Computed values

A neutral I-on-Te antisite defect (I<sub>Te</sub>) in K<sub>2</sub>TeBr<sub>4</sub>I<sub>2</sub> [I4/m, tetragonal] (cell size N<sub>atoms</sub> = 36) was studied in HSE06, where its theoretical largest gap near E<sub>F</sub> equals 1.026 eV, its theoretical HOMO-LUMO gap equals 1.026 eV, its cell spin magnetic moment equals 1 Bohr magnetons and its maximum spin magnetic moment on a single atom equals 0.275 Bohr magnetons.
P substituting for Se (site 2 of 4) in Zn2SSe [Pm] (1 in 8) was studied in AM05, where its theoretical largest gap near E<sub>F</sub> equals 1.665 eV and its theoretical HOMO-LUMO gap equals 0.000 eV.
Within r²SCAN, a neutral missing Se atom (v<sub>Se</sub>) (3-fold site) in Ga<sub>2</sub>Se<sub>3</sub> [I4<sub>1</sub>md, tetragonal] (cell size N<sub>atoms</sub> = 40) is found to have a theoretical largest gap near E<sub>F</sub> of 1.873 eV and a theoretical HOMO-LUMO gap of 1.873 eV. Measurements on undoped Ga2Se3 (β, Cc) find a band gap of 2.04 eV (77 K, indirect, electroabsorption).
Within HSE06, Mg3Nb6O11 [P-3m1] is found to have a theoretical largest gap near E<sub>F</sub> of 1.223 eV and a theoretical HOMO-LUMO gap of 1.223 eV.
Within DD-PBE0, Rb substituting for K (12-fold site) in K3Zn2F7 [I4/mmm] (1 in 6) is found to have a theoretical largest gap near E<sub>F</sub> of 9.734 eV and a theoretical HOMO-LUMO gap of 9.734 eV.
Substitutional Be on the Li site (Be<sub>Li</sub>) in LiB<sub>6</sub>C [Amm2, orthorhombic] (1 out of 8) was studied in LDA, where its theoretical largest gap near E<sub>F</sub> equals 1.010 eV and its theoretical HOMO-LUMO gap equals 0.000 eV.
Within HSE06+SOC, alpha-quartz SiO<sub>2</sub> [P3<sub>2</sub>21, trigonal] is found to have a theoretical largest gap near E<sub>F</sub> of 7.809 eV and a theoretical HOMO-LUMO gap of 7.809 eV. Measurements on it find a band gap of 9.0 eV (quartz, approximate).
Substitutional Ti on the Cu site (Ti<sub>Cu</sub>) in delafossite InCuO<sub>2</sub> (1 out of 7) was studied in GGA-PBEsol (remark: doubtful: the moment doesn't fit the electron count, so bands are partly filled on this k-mesh), where its theoretical largest gap near E<sub>F</sub> equals 0.219 eV and its theoretical HOMO-LUMO gap equals 0.000 eV.
Within mBJ, ordered Cd<sub>0.25</sub>Zn<sub>0.75</sub>Se<sub>0.25</sub>Te<sub>0.75</sub> [R3m, rhombohedral] is found to have a theoretical largest gap near E<sub>F</sub> of 2.028 eV and a theoretical HOMO-LUMO gap of 2.028 eV.
Within r²SCAN, a neutral In vacancy (site 3 of 3) in In3Ga2AlP6 [Pm] (24-atom cell) is found to have a theoretical largest gap near E<sub>F</sub> of 1.256 eV and a theoretical HOMO-LUMO gap of 0.000 eV.
Within DD-RSH-CAM, substitutional Br on the I site (Br<sub>I</sub>) (5-fold site) in CaCsI<sub>3</sub> [Cmcm, orthorhombic] (1 out of 18) is found to have a theoretical largest gap near E<sub>F</sub> of 5.697 eV and a theoretical HOMO-LUMO gap of 5.697 eV.
P substituting for Al in Al2O3 [Pbcn] (1 in 16) was studied in r²SCAN, where its theoretical largest gap near E<sub>F</sub> equals 4.286 eV and its theoretical HOMO-LUMO gap equals 4.286 eV. Measurements on undoped Al2O3 (α, R-3c) find a band gap of 8.8 eV (direct).